Simulation summary

## Ga2Se5 (I4/m, #87), Si_Ga, 1-in-8 replacement
PBEsol results
energy of substitution: 1.38 eV

## Nb2PdS6 (C2/m, #12), Cl_S (site 1 of 3), 1-in-18 replacement
r²SCAN+D3(BJ) results
energy of substitution: -0.31 eV

## MoS8Sn2V (P3m1, #156), Br_S (site 2 of 8), 1-in-32 replacement
SevenNet-l3i5 (machine-learned potential) results
remark: doubtful: it includes the strain energy of another functional's geometry
energy of substitution: -0.39 eV

## KNaRbSb (F-43m, #216), P_Sb, 1-in-8 replacement
PET-OMat-S (machine-learned potential) results
energy of substitution: 0.92 eV

## B2O6SnTi (R-3, #148), Ta_Ti, 1-in-4 replacement
PBEsol results
energy of substitution: 1.61 eV

## Ag6CaGa4 (P-6m2, #187), Au_Ag (10-fold site), 1-in-18 replacement
PBEsol results
energy of substitution: -0.51 eV

## tantalum disilicide (P3_112, #151), Sn_Si, 1-in-18 replacement
PBEsol results
energy of substitution: 1.70 eV

## Mg2ZrTiN4 (P2/m), C substituting for N (next to 3 Mg, 1 Ti and 2 Zr), 1 in 16
PET-OMat-S (machine-learned potential) results
energy of substitution: 3.58 eV

## C11b AlCr2 (I4/mmm, #139), vanadium substitutional on Cr, 1-in-18 replacement
PBEsol results
energy of substitution: -0.10 eV

## infinite-layer barium cuprate, Se_O, 1-in-16 replacement
r2SCAN results
energy of substitution: 3.28 eV

## FeHf2Mn3 (R-3m, #166), Ni_Mn, 1-in-12 replacement
HSE06 results
remark: doubtful: it includes the strain energy of another functional's geometry
energy of substitution: -2.09 eV

## InAlSb2 (Pm), Sn substituting for In (site 3 of 3), 1 in 12
r2SCAN results
remark: doubtful
energy of substitution: 1.07 eV